Simulation summary

ordered In0.6Ga0.4P0.8Sb0.2 (R3m), +1.6% biaxial (0001) strain at constant perpendicular cell length
functional: r²SCAN+D4
energy difference ΔE with respect to the unstrained lattice: 6.082 meV per atom
mean in-plane stress σ∥ (positive = tensile): 2.357 GPa

NiSnF6 (R-3)
functional: r²SCAN+SOC
magnetic moment: 0.2 μB per atom

K3Ta2BiO9 (P-3m1), +2.25% isotropic strain within the (0001) plane
functional: hybrid DFT (HSE06)
(0001) out-of-plane strain: -1.612 %

CaHfNbIr2 (I-4m2)
functional: vdW-DF-C09
V/N: 21 Å³ per atom

CaSrZnN2 (I4mm)
functional: PBE0
calculated lowest direct band-gap energy E_dir: 2.398 eV

PtRhCuAl3 (Pmm2)
functional: hybrid DFT (HSE06)
calculated VBM–CBM gap: 0.0 eV

MgZn2Se3 (I-4m2)
functional: RS-DDH
remark: doubtful: the result may have an error that comes from the set-up or the analysis
calculated VBM–CBM gap: 2.8 eV

Zr4CN3 (R-3m), +4.5% shear deformation between [0001] and [1-100]
functional: DFT (r2SCAN)
electronic DOS in a window of about ±0.2 eV centered on the Fermi energy: 0.289 states/eV per atom
energy difference ΔE with respect to the unstrained lattice: 13.97 meV per atom
τ: 8.053 GPa

InSn (P6_3/mmc)
functional: optB86b-vdW
V/N: 29 Å³ per atom

AsSeF (P2_1/m)
functional: HSE06+D3(BJ)
average electron effective mass: 0.48 m₀

ordered Ga0.75Al0.25P0.5Sb0.5 (Pmm2)
functional: Hartree-Fock
calculated VBM–CBM gap: 6.2 eV

cubic CaGeO3 perovskite (Pm-3m)
functional: DFT-PBEsol
signed birefringence (nε − nω): 0.000